Calculated properties

Q: What does LAK on r2SCAN geometries give for a Zn atom (bonded to 4 O; 2.46 Å from the defect) at interstitial H (charge -1; as a hydroxyl; nearest metals Zn at 2.4 Å, Zn at 2.4 Å, Zn at 2.5 Å, Zn at 2.5 Å and Ga at 2.6 Å) in low-density amorphous structure of InGaZnO₄ at 4.75 grams per cubic centimetre (remark: such values missed their lab check; a learned potential made the glass; it may ionize in a larger cell; metals trap two of the electrons, and in HSE06 such forms are almost never as stable as charge +1)?
A: The ⁶⁷Zn quadrupolar coupling constant C_Q is -24.8 MHz.